Computed values

Crystal & Space group & Case & Theory & Result \\
\hline
Fe3Co4Ge2 & P-3m1 & - & r2SCAN+DMFT at 600 K with a fixed double counting, paramagnetic, with an assumed rate for phonons & ρ_DMFT(600 K) 148 micro-ohm cm; DMFT thermopower in the paramagnetic state at 600 K -11 μV/K \\
Pd3Cu13 & Amm2 & (001) surface & r2SCAN & surface formation energy 1.7 J/m² \\
ZnBeSe2 & I-42d & (102) surface & r2SCAN+rVV10 & surface formation energy 0.6 J/m² \\
orthorhombic AsBiMg2O6 & Cmcm, #63 & - & HSE06 & calculated band gap 4.9 eV \\
hexagonal GaInS3 & P61, #169 & - & r2SCAN+rVV10 & V/N 23 Å³ per atom \\
TbGa3 & P63/mmc & - & r2SCAN & bulk modulus 79 GPa \\
SrRh2Ga2 & Fddd & - & r2SCAN, with independent particles & thin-film extinction coefficient (k) at λ = 365 nm 2.25; thin-film refractive index (n) at λ = 365 nm 1.82 \\
orthorhombic AsCaCu & Pnma, #62 & - & Boltzmann equation in r2SCAN & off-diagonal fraction κ_OD/κ_L at 300 K (BTE, r2SCAN) 36.00 %; κ_L,max/κ_L,min (r2SCAN, 300 K) 1.41; lowest directional κ_L at 300 K (r2SCAN) 0.68 W/(m K); r2SCAN average phonon linewidth-to-frequency ratio at 300 K 7.4 %; orientation-averaged phonon thermal conductivity at 300 K from r²SCAN Boltzmann transport calculations 0.78 W/(m K) \\